DFT results

- Zn$_{6}$S$_{5}$Te (No. 5), (100) surface, 17.4 Å film: vdW-DF3-opt2 electron affinity 4.20 eV
- Ba$_{2}$Si (No. 62), (010) surface, 5.3 Å film: r2SCAN meta-GGA (remark: doubtful: the result may have an error that comes from the set-up or the analysis) electron affinity 1.96 eV
- Cu2GeS2Se2Zn (#31), (110)-oriented surface, t_film = 10.0 Å: WC electron affinity 4.07 eV
- InGa$_{2}$P$_{3}$ (No. 12), (100) surface, 17.9 Å film: r2SCAN+D3(BJ) electron affinity 4.04 eV